Computed values

We ran HSE06 on Ni2Si [Pmmn] and found that its calculated band-gap energy is 0.00 eV. When Ni2Si (Pnma) is measured, the band gap is 0 eV (metallic, no gap).
We ran M11-L on NaScOsH6 [F-43m] (at a pressure of 8 GPa) and found that its calculated band-gap energy is 3.39 eV.
We ran MN12-SX on InGa2 [Fd-3m] and found that its calculated band-gap energy is 0.00 eV.
We ran HSE06 on GeSe2 [Pbcn] and found that its calculated band-gap energy is 0.00 eV. Measurements on GeSe2 (amorphous) find an optical gap of 2.2 eV (optical absorption).